the aqueous oxidation of the Si-Sb bond of SiH2(OH)-SbH2 (a cluster model of antimony-doped silicon) by HO2⁻, 3 further explicit waters, etchant at 1 mol/L, multistep oxidation by PBE0-D3(BJ)/SMD//B3LYP-D4 (remark: this method missed its lab check) => activation free energy at 25 °C (largest rise from the reactants or any earlier minimum, on or off the pathway) 42.1 kJ mol⁻¹, log₁₀(k_TST/s⁻¹) per bond (25 °C, [etchant] = 1 M) 5.4
o-HfO2(100) on a-SiO2, O atom (bonded to 1 H at 0.96 Å, 1 Si at 1.67 Å and 1 Hf at 2.30 Å; bonded to the added H; 0.9 Å into the amorphous SiO2 from the interface) at interstitial H (charge +1; 1.4 Å into the amorphous SiO2 from the interface) in a stack by PBEsol ΔSCF on HSE06 geometries (remark: atoms' shifts narrowly missed their lab check; one small model of the interface; includes this model's interface dipole) => O 1s core-level binding-energy shift relative to the mean line inside the defect-free orthorhombic HfO2 2.85 eV, initial-state effect on the O 1s core-level shift relative to the mean O 1s line of defect-free orthorhombic HfO2 1.44 eV, final-state term of ΔEB(O 1s) relative to the mean EB inside defect-free orthorhombic HfO2 1.41 eV
α-quartz SiO2 (space group P3221), C on Si's site next to Zr on Si's site, charge +1, spin 1/2, about C1 symmetry, nucleus: O with 2 Si at 1.60 to 1.63 Å, 2.52 Å from the atom with the most spin by HSE06 => smallest-magnitude principal value of the ¹⁷O hyperfine tensor 8.64 MHz, ¹⁷O HFC principal value Aii (second largest in magnitude) 8.68 MHz, largest-magnitude principal value of the ¹⁷O hyperfine tensor -26.2 MHz, core correction A1c to the ¹⁷O Fermi-contact hyperfine coupling 9.47 MHz
Ge(100)-(2×1) slab with one OH at the same end of every dimer in a row and one H at the opposite end, surface O atom (bonded to 2 H and Ge; donating an H bond to Br, donating an H bond to O; level with the adsorbate-free surface's top heavy atom) beside reacted HBr (split into Br (with no bond to the surface) and H (on O)), adsorbed at a surface density of 0.78 × 10¹⁴ per cm² by r2SCAN ΔSCF on r2SCAN+rVV10 geometries (remark: its lab check passed, but had no case like this; other products may be lower) => O 1s core-level binding energy (CLBE, from the surface's pre-adsorption vacuum level, aligned to one measured peak) 538.07 eV
short-circuited TiN(111)/ZrO2(001)/TiN(111) capacitor with a polar Pca2_1 film and Ti-terminated electrodes, 8 cation planes thick, rock-salt TiN strained to fit the film, abrupt single-domain model, polarization counted from cubic fluorite, with 1 O added for each outermost cation at its top interface, polarized away from the top interface by r2SCAN+rVV10 (remark: not checked against measurements; includes any change in the interface's reconstruction) => uncorrected reaction energy for adding oxygen to the stoichiometric interface from O2 at 0 K -5.31 eV per O added
m-zirconia, (La(Zr) + H(i)) complex, charge +1, spin 1/2, about C1 symmetry, nucleus: Zr with 7 O at 2.01 to 2.37 Å, 2.13 Å from the atom with the most spin by DD-PBE0 on HSE06 geometries (remark: a lower, rearranged state exists) => e²qQ/h (⁹¹Zr) -45.4 MHz, spin-up minus spin-down electron count in the atom's Voronoi cell -0.014 electrons
2H-tungsten diselenide (space group P6_3/mmc), (N(Se) + Re(W)) complex, 2H polytype, at the measured lattice, charge 0, Cs symmetry, local vibrational mode: the 2nd highest of 4 by r²SCAN => mode frequency (harmonic) 571 cm⁻¹, harmonic vibrational frequency with the defect's ¹⁴N replaced by ¹⁵N 552 cm⁻¹
gas-phase abstraction Cu(hfac)(cod) + OH → Cu(cyclo[CH2CH2CHCHCH2CHCHCH])(hfac) + H2O, cod: 1,5-cyclooctadiene, hfac: hexafluoroacetylacetonate by ωB97M-V//ωB97X-D3(BJ) => Eckart tunneling coefficient of the highest-lying transition state at 100 °C 1, Eckart tunneling coefficient of the highest-lying transition state at 200 °C 1, Eckart tunneling coefficient of the highest-lying transition state at 300 °C 1, Eckart tunneling coefficient of the highest-lying transition state at 400 °C 1
Pb substituting for N in free-standing single-layer h-BN by HSE06 (remark: depends on the cell's size; not checked against measurements) => formation energy when neutral (from fcc Pb and N2 gas) 8.85 eV
Re-for-Sn substitution in a freestanding 1T-phase SnS2 monolayer by dielectric-dependent range-separated hybrid r2SCAN (remark: a charge is only barely stable) => charge state with the lowest formation energy at midgap EF 0.00 e, upper limit of the stable charge-state range 1 e, lowest accessible stable charge state q -2 e
B in place of Ga paired with Sc in place of Ga at the 180° domain wall on (21-30) in wurtzite GaN, an IDB* with a kink every 2½ cells, whose step moves those kinks, charge 0, defect at (0.333, 0.667, 0) and (-0.667, -0.333, 0) of the non-polar parent's cell, one defect per 87 Å² of wall by PBEsol on r2SCAN+rVV10 geometries (remark: not checked against measurements) => binding energy of the defect to the domain wall, positive for attraction 0.321 eV, magnitude of ΔE between the domains on either side of the wall 0.000 eV
Ti (space group P63/mmc), P migration by the interstitial mechanism, in the fastest direction, within the (001) plane, under 1 bar of P2, as if the solution stayed dilute and no compound formed by RPBE + harmonic transition-state theory on rescaled r2SCAN geometries and vibrations (remark: not checked against measurements; reaching this path from the most stable site may cost more; beyond the dilute limit, so only a formal value) => common logarithm of the permeability coefficient in atoms per metre per second at 100 °C 29.2, common logarithm of the permeability coefficient in atoms per metre per second at 400 °C 24.3, common logarithm of the permeability coefficient in atoms per metre per second at 800 °C 22.1
amorphous Ga-Zn oxide (Ga:Zn = 2:1), O atom (bonded to 2 Ga and 1 Zn; 3.55 Å from the defect) at an O vacancy (charge +2; the missing O was bonded to 2 Ga and 1 Zn; nearest metals Ga at 1.9 Å, Ga at 2.1 Å, Zn at 2.5 Å, Ga at 3.4 Å and Ga at 3.5 Å) by r²SCAN (remark: not checked against measurements; a learned potential made the glass; without the cell's charged background, about 0.2 eV higher per unit of positive charge; with the core hole its sign may differ) => O 1s binding energy shift in the initial-state approximation, relative to the O mean in the pristine film 0.07 eV, O 1s binding energy shift without final-state effects, relative to the same atom in the absence of the defect 0.23 eV
bare anatase TiO2(101), I atom (bonded to Ti of the surface) of reacted SiH2I2 (split into H2ISi (on O and Ti) and I (on Ti)), coverage 0.86 per nm² by PBEsol ΔSCF on r2SCAN+rVV10 geometries (remark: its lab check passed, but had no case like this; other products may be lower) => I 3d5/2 core-level binding energy (CLBE, from the surface's pre-adsorption vacuum level, aligned to one measured peak) 623.97 eV
InP (110) surface, bare before adsorption, with 8.2 × 10¹⁴ O atoms/cm² adsorbed, reaction 1/2 O2(g) → O(surface), A = 1.47 nm² per surface cell by HSE06//r2SCAN+rVV10 (remark: r2SCAN+rVV10 missed its lab check on metals; a rebuilt layer, which a real surface needn't reach) => coverage-averaged reaction energy, 0 → this coverage -2.95 eV, mean reaction energy between 4.1 nm⁻² and this coverage -3.00 eV
reaction cyclo[CH2CHCHCHCHCH]* → C6H6* + H* on Si/Ti-terminated Ti5Si3(0001) by rev-vdW-DF2 (remark: not checked against measurements; the program warned about an electronic state) => ΔE_rxn (species adsorbed separately) -1.25 eV
amorphous Ga-Zn oxide (Ga:Zn = 5:1), O atom (bonded to 1 Ga and 2 Zn; 2.08 Å from the defect) at interstitial H (charge +1; as a hydroxyl; nearest metals Ga at 2.4 Å, Zn at 2.6 Å, Ga at 2.6 Å, Zn at 3.1 Å and Ga at 3.1 Å) by HSE06 on r2SCAN geometries (remark: such values missed their lab check; a learned potential made the glass; includes a lasting rearrangement of the glass) => ¹⁷O C_Q 5.19 MHz
TiC (space group Fm-3m), interstitial Cl, Cl takes a site of C and pushes that atom out, under 1 bar of Cl2, if no compound forms by PBEsol on rescaled r2SCAN geometries (remark: not checked against measurements; the lowest interstitial has a host atom off its site, which may take a high barrier to reach) => log₁₀ ceq (dissolved Cl atoms per host atom, T = 100 °C) -49.3, log₁₀ ceq (dissolved Cl atoms per host atom, T = 400 °C) -29.0, log₁₀ ceq (dissolved Cl atoms per host atom, T = 800 °C) -19.6
hexagonal 2H-MoSe2 (P63/mmc) with Se sites 2.08% occupied by Te (6.7×10²⁰ dopants/cm³), bulk layered structure, periodically repeated neutral impurities, r2SCAN+rVV10 lattice of the pure host, spin-orbit coupling not included by LAK on r2SCAN+rVV10 geometries (remark: not checked against measurements) => number of mobile carriers per dopant in the bands of the host 0.00
OH adsorbed on the Mo(321) surface precovered with 6.3 × 10^14 I atoms/cm², lateral cell area: 1.11 nm² by rev-vdW-DF2 => shortest interfacial O–Mo bond, adsorbate O to surface Mo 2.06 Å, oxygen–hydrogen bond length in the adsorbate 0.97 Å
reactant complex for gas-phase oxidative addition of SiHCl3 to PtCl2(CO) to give PtH(SiCl3)Cl2(CO), singlet state by ωB97X-D3(BJ) => ΔS(298 K, 1 bar) relative to separated reactants -163.1 J/(mol K), length of the additional Pt-Cl bond between the two reactants 2.41 Å, Mayer bond order (MBO) of the additional Pt–Cl bond linking the reactants 0.38, sum of Hirshfeld charges on the atoms of the first reactant -0.19 e
substrate-free Hf0.5Zr0.5O2 film 6 cation layers thick, cut parallel to the (111) plane of the monoclinic P21/c crystal, Hf and Zr in alternate planes, bare, doped with 1 Si for Hf per 49 Å² cell, dopants in the second cation layer by r2SCAN+rVV10 (remark: this method missed its lab check) => E_seg (vs. middle of the slab, negative = favorable) -0.605 eV per Si
zincblende gallium arsenide, Ta(Ga), charge 0, spin 1, about Td symmetry, nucleus: Ta with 4 As at 2.52 Å, part of the defect and with the most spin by r2SCAN on HSE06 geometries => spin-up minus spin-down electron count in the atom's Voronoi cell 1.459 electrons
Cu diffusion along the Σ19 (331)[1-10] symmetric tilt grain boundary in fcc Al by GGA-PBEsol (remark: the same calculation in r2SCAN missed its lab check) => activation energy Q for diffusion parallel to [1-10], incl. any defect formation 0.18 eV, activation energy Q for diffusion parallel to [11-6], incl. any defect formation 1.24 eV, change in diffusion activation energy from bulk to boundary (direction of lowest activation energy) -1.15 eV, ΔQ + E_seg for the direction of lowest activation energy, with ΔQ = Qgb − Q_bulk -1.55 eV
molybdenum monocarbide (MoC) (space group P-6m2), interstitial W diffusion by r²SCAN (remark: not checked against measurements) => Em (3D) 3.58 eV, dissolution energy of W at the rate-limiting saddle point (reference: bulk tungsten) 12.64 eV, energy of the true interstitial relative to the lowest-energy configuration, in which it occupies a host site 0.66 eV, migration barrier for purely interstitial diffusion, without occupying a host lattice site 2.93 eV
2H-aluminum nitride, (Si(Al) + N(i)) complex, charge +1, spin 1/2, about Cs symmetry, nucleus: Al with 5 N at 1.85 to 2.20 Å, 2.2 Å from the atom with the most spin, mean of 2 alike by DD-PBE0 on HSE06 geometries (remark: the isotropic part lacks core polarization) => a_iso(²⁷Al) 11.3 MHz, ²⁷Al dipolar hyperfine coupling b (A∥ = a_iso + 2b) 2.86 MHz
Sn on the Cu sublattice at the coincidence-matched interface of Al-terminated θ-CuAl2(001) and bilayer graphene, substituting for Cu 1.7 Å from the interface plane, one solute atom per 1.08 nm², matched at 3:20 surface cells, rotated by 15°, graphene strained by 3.5% and -0.4% by r2SCAN+rVV10 (remark: not checked against measurements; an idealized interface, with no sites tried inside the graphene) => segregation energy relative to a substitutional site in bulk CuAl2 (negative = favorable segregation) -1.16 eV
an N vacancy with added F near the interface of Si2N2O on Si(001), 0.2 Å into the Si from interface 1 by HSE06 (remark: one site in one model) => total spin magnetisation in charge state +1 1 Bohr magnetons, nearest-neighbour distance of the F atom (F–Si), q = +1 1.650 Å, Q(F) from IAO analysis, charge state +1 -0.49 e, Hirshfeld spin on the main spin-bearing atom, Si, q = +1 0.42 Bohr magnetons
gaseous MoBr(CO)4, name: bromotetracarbonylmolybdenum by G0W0@ωB97X-D3(BJ)//ωB97X-D3(BJ) (remark: not checked against measurements) => ionisation energy of occupied level 13, counted from the highest, degenerate levels grouped 15.8 eV, ionisation energy of occupied level 14, counted from the highest, degenerate levels grouped 16.1 eV, ionisation energy of occupied level 15, counted from the highest, degenerate levels grouped 16.5 eV, ionisation energy of occupied level 16, counted from the highest, degenerate levels grouped 16.8 eV, ionisation energy of occupied level 17, counted from the highest, degenerate levels grouped 19.2 eV, ionisation energy of occupied level 18, counted from the highest, degenerate levels grouped 19.6 eV
clean (2 × 1) Si(001) surface, band of the rock of CH3 bonded to Ge (mixed with the scissor of GeH2 bonded to C and Si; the higher in wavenumber of 2 such; one mode per cell) at the reacting site after the step GeH3CH3(g) → GeH2CH3* + H* (at the two atoms of one dimer (bare Si and bare Si)), A_cell = 2.4 nm² by GGA-PBEsol (remark: the product may have lower forms) => harmonic normal-mode frequency 839 cm⁻¹
nitrogen vacancy (V_N) in the vicinity of the Al2SiO5/GaN(0001) interface, GaN (000-1) N-face against Al2SiO5, interface 2, 3.5 Å into GaN, site bonded to 4 Ga by HSE06 (remark: one site in one model; a metastable level; this method missed its lab check) => Franck–Condon (vertical) charge transition level, 0 → -1, above the GaN valence band edge 3.92 eV, Franck-Condon relaxation energy in charge state -1 after the vertical transition from 0 0.80 eV, Franck–Condon (vertical) charge transition level, -1 → 0, above the GaN valence band edge 2.28 eV, Franck-Condon relaxation energy in charge state 0 after the vertical transition from -1 0.84 eV, total mass-weighted displacement, 0/-1 3.4 amu^½ Å
the gas-phase ion-pair formation e⁻ + Zr(OMe)4(NCMe) → Zr(OMe)3(NCMe)⁺ + OCH3⁻ + e⁻, NCMe: acetonitrile by B2GP-PLYP-D3(BJ)//ωB97X-D3(BJ) (remark: not checked against measurements) => thermochemical threshold at 0 K 7.24 eV